{"formula": "ScSbS3", "sg": "Pnma", "xc": "r2SCAN+rVV10", "rigidity modulus [GPa]": 24, "elastic modulus (E) [GPa]": 59}
{"formula": "HfTaB3", "sg": "Cmcm", "xc": "r²SCAN", "rigidity modulus [GPa]": 240, "elastic modulus (E) [GPa]": 558}
{"formula": "SrNi2(PO4)2", "sg": "P-1", "xc": "r2SCAN+U", "rigidity modulus [GPa]": 48, "elastic modulus (E) [GPa]": 121}
{"formula": "Zn7Mo6O24", "sg": "P-1", "xc": "r2SCAN+U", "rigidity modulus [GPa]": 22, "elastic modulus (E) [GPa]": 57}
{"formula": "Sr2Mg3Al", "sg": "P63/mmc", "xc": "r²SCAN", "rigidity modulus [GPa]": 21, "elastic modulus (E) [GPa]": 52}
{"formula": "PtGe4", "sg": "Ccce", "xc": "r²SCAN", "rigidity modulus [GPa]": 61, "elastic modulus (E) [GPa]": 151}
{"formula": "Mg4HfN4", "sg": "Cmcm", "xc": "r²SCAN", "rigidity modulus [GPa]": 68, "elastic modulus (E) [GPa]": 174}
{"formula": "HfIrGe", "sg": "Pnma", "xc": "PBEsol", "rigidity modulus [GPa]": 97, "elastic modulus (E) [GPa]": 252}
{"formula": "KGeP", "sg": "P63mc", "xc": "r2SCAN+rVV10", "rigidity modulus [GPa]": 29, "elastic modulus (E) [GPa]": 71}
{"formula": "Ba4MnTiO8", "sg": "Cmmm", "xc": "r2SCAN+U", "rigidity modulus [GPa]": 57, "elastic modulus (E) [GPa]": 147}
{"formula": "Zr3Al2", "sg": "P42/mnm", "xc": "r²SCAN", "rigidity modulus [GPa]": 69, "elastic modulus (E) [GPa]": 172}
{"formula": "Ca24BiCo5O36", "sg": "P-3", "xc": "r2SCAN+U", "rigidity modulus [GPa]": 64, "elastic modulus (E) [GPa]": 163}